We ran r2SCAN on monoclinic GeSe₂O₆ (space group P2₁/c) (+0.5% biaxial strain in the (100) plane) and found that its volume is 14.3 Å³/atom. We ran r2SCAN on ScNi4Al (space group Cmmm) and found that its volume is 13.0 Å³/atom. When tetragonal MgZnSe₂ (space group P4̄m2) (3 + 3 superlattice) is calculated with r2SCAN, the volume is 24.4 Å³/atom. We ran LDA on CaSrNF (space group R3m) and found that its volume is 16.4 Å³/atom. When tetragonal AgBiOSe (space group P4/nmm) (+1.5% biaxial strain in the (110) plane) is calculated with LDA, the volume is 18.7 Å³/atom. When tetragonal Al₃NAs₂ (space group I4̄m2) (-0.75% uniaxial strain along [110]) is calculated with AM05, the volume is 17.7 Å³/atom. We ran HSE06 on hexagonal Nb₄ZnC₂P (space group P6̄m2) and found that its volume is 14.0 Å³/atom. We ran PBEsol on tetragonal Sr₂AlBiO₆ (space group I4/m) and found that its volume is 12.5 Å³/atom. When orthorhombic MgZnTe₂ (space group Pmc2₁) (+2.4% biaxial strain in the (100) plane) is calculated with vdW-DF-C09, the volume is 32.2 Å³/atom. When monoclinic CuAlTe₂ (space group Pm) (at 2 GPa) is calculated with PET-OMAD-S+D3(BJ) (machine-learned potential), the volume is 21.9 Å³/atom. When triclinic Ag₂HgSnS₂TeSe (space group P1) is calculated with MACE-MPA-0 (machine-learned potential), the volume is 28.6 Å³/atom. When orthorhombic Rb₂PdOSe (space group Imm2) is calculated with r2SCAN+D3(BJ)-ATM, the volume is 23.6 Å³/atom.